First-principles data

Q: What does HSE06@PBE give for the silver tantalum oxide AgTaO3 in R-3c?
A: The computed largest spacing between adjacent energy levels near the Fermi level is 3.859 eV and the computed energy separation between the highest filled and lowest empty states is 3.859 eV.

Q: What does r²SCAN give for a neutral vacant As site (VAs) (site 5 of 5) in Al3Ga3As5Sb in Pm (24-atom cell)?
A: The average outward displacement of the defect's nearest neighbors is -0.162 Å and the largest displacement of a host atom is 0.701 Å.

Task: estimate the r2SCAN+rVV10 result for a Fe substitutional on Zn (FeZn) (site 3 of 4) in magnesium zinc oxide MgZn2O3 in Amm2 (1 in 8).
Answer: substitution energy E_sub 0.92 eV

Q: What does HSE06 give for the (10-10) surface plane of Mn-Rh compound Mn5Rh in P-62m (11.3 Å film)?
A: The electronic density of states near the Fermi level (within about 0.2 eV) is 0.757 states/eV per atom.

Task: estimate the SevenNet-l3i5+D3(BJ) (machine-learned potential) result for the (010) surface of InAlBP3 in Imm2 (7.4 Å film).
Answer: specific surface energy 0.95 J m⁻²

Q: What does HSE06 give for a (11-20) film of Sr-Ir-Ni-Zn compound SrIrNiZn (about 8 Å thick, with Co for the outermost Ir)?
A: The electronic density of states near the Fermi level (within about 0.2 eV) is 0.323 states/eV per atom, the spin polarisation near the Fermi level is -5.69 % and the largest on-site spin moment is 1.932 μ_B.

Task: estimate the mBEEF result for a neutral vacant Au site (VAu) (next to 5 In and 3 Sn) in gold indium tin antimonide Au4In4Sn3Sb in P1 (36-atom cell).
Answer: electronic density of states near the Fermi level (within about 0.4 eV) 0.379 states/eV per atom

Q: What does r2SCAN+SOC give for Pt substituting for Cu in MgTiCu4In2 in P4/mmm (1 in 16) (remark: doubtful: it includes the strain energy of another functional's geometry)?
A: The substitution energy E_sub is -1.34 eV.

Q: What does r2SCAN+D3(BJ)-ATM give for the Y-Sc-Cu compound Y2ScCu3 in P4/mmm?
A: The average volume per atom is 19.2 Å3/atom.

Task: estimate the r²SCAN result for the Zr-V-Ru compound ZrV4Ru5 in P4/mmm.
Answer: electronic density of states near the Fermi level (within about 0.4 eV) 1.067 states/eV per atom

Task: estimate the optB86b-vdW result for the (100) surface plane of potassium lithium zinc telluride KLiZnTe2 in C2/m (6.0 Å film).
Answer: electron affinity (EA) 2.56 eV

Task: estimate the EAM (force field) result for Co2NiCu in I-4m2.
Answer: compression modulus 166 GPa

Task: estimate the r2SCAN-L result for SrPtZn in Pnma.
Answer: electronic density of states near the Fermi level (within about 0.4 eV) 0.346 states/eV per atom

Task: estimate the HSE06 result for the (100) surface plane of Ba-Ni-Ga compound BaNi3Ga2 in P-1 (8.2 Å film) (remark: doubtful: it includes the strain energy of another functional's geometry).
Answer: specific surface energy 1.07 J m⁻²

Task: estimate the HSE06+D3(BJ) result for a sheet of yttrium indium selenide YInSe3 in P3m1 (1 layer) (remark: doubtful).
Answer: ionization energy 7.42 eV

Task: estimate the HSE06 result for a neutral vacant P site (VP) (site 8 of 8) in indium gallium aluminum phosphide In3GaAl4P8 in P3m1 (48-atom cell).
Answer: computed largest spacing between adjacent energy levels near the Fermi level 0.696 eV, computed energy separation between the highest filled and lowest empty states 0.000 eV, net spin magnetisation per cell 1 μ_B and largest on-site spin moment 0.077 μ_B

Task: estimate the OFR2 result for a neutral N self-interstitial (N_i) in zirconium nitride Zr8N7 in C2/m (30-atom cell).
Answer: electronic density of states near the Fermi level (within about 0.4 eV) 0.345 states/eV per atom

Task: estimate the HSE06 result for the (11-20) surface of WTiSi2C4 in P3m1 (4.7 Å film).
Answer: computed VBM–CBM gap 0.00 eV

Task: estimate the OFR2 result for Ag2SiS3 in P21/c.
Answer: computed largest spacing between adjacent energy levels near the Fermi level 1.453 eV and computed energy separation between the highest filled and lowest empty states 1.453 eV

Task: estimate the r²SCAN result for HfZrN2 in P321.
Answer: formation energy -1.70 eV atom⁻¹

Q: What does optB88-vdW give for a neutral B interstitial in SrMg6Al2 in P4/mmm (72-atom cell)?
A: The electronic density of states near the Fermi level (within about 0.4 eV) is 0.432 states/eV per atom.

Q: What does LDA give for the (110) surface plane of Sc-Ag-In compound Sc5Ag4In in P4/mmm (4.8 Å film) (remark: doubtful: it includes the strain energy of another functional's geometry)?
A: The specific surface energy is 1.34 J m⁻².

Q: What does B3LYP give for a neutral vacant Cd site (VCd) in rubidium magnesium cadmium fluoride Rb2MgCdF6 in P4/mmm (40-atom cell) (remark: doubtful: the moment doesn't fit the electron count, so bands are partly filled on this k-mesh)?
A: The computed largest spacing between adjacent energy levels near the Fermi level is 6.096 eV, the computed energy separation between the highest filled and lowest empty states is 0.000 eV, the net spin magnetisation per cell is 1.25 μ_B and the largest on-site spin moment is 0.276 μ_B.

Task: estimate the r2SCAN+D3(BJ) result for a neutral vacant Al site (VAl) (site 3 of 6) in Al6GaP6As in R3m (42-atom cell).
Answer: net spin magnetisation per cell 2.921 μ_B and largest on-site spin moment 0.398 μ_B

Task: estimate the HSE06 result for the W-Ru-Cu-Ni compound W2Ru2Cu3Ni in Fmmm.
Answer: formation energy 0.28 eV atom⁻¹

Q: What does HSE06 give for the (001) surface of CsAuTeSe2 in C2/c (10.9 Å film)?
A: The ionization energy is 5.40 eV.

Q: What does PBEsol give for the (100) surface of Ti2Co2Pd in P4/mbm (6.7 Å film)?
A: The specific surface energy is 2.37 J m⁻².

Q: What does PET-OMAD-S (machine-learned potential) give for Na substituting for Mg in AlB2-type MgB2 in P6/mmm (1 in 8)?
A: The substitution energy E_sub is 1.75 eV.

Task: estimate the HSE06 result for the (010) surface plane of Na2HOBr in P21/m (3.7 Å film).
Answer: computed VBM–CBM gap 4.99 eV

Task: estimate the r²SCAN result for the (110) surface of AlVO4 in Cmcm (9.1 Å film).
Answer: electron affinity (EA) 6.65 eV

Q: What does PBEsol give for the ruthenium cobalt aluminum silicide RuCo4Al4Si in Amm2?
A: The calculated density is 6.832 g/cc, the mean nearest-neighbour distance is 2.405 Å, the a is 2.920 Å, the unit-cell parameter b is 3.975 Å, the lattice parameter c is 19.80 Å and the average bond length from Al to its 8 closest atoms is 2.481 Å.

Task: estimate the r2SCAN+D3(BJ) result for IrLi2Br4Cl2 in P-1.
Answer: average volume per atom 22.8 Å3/atom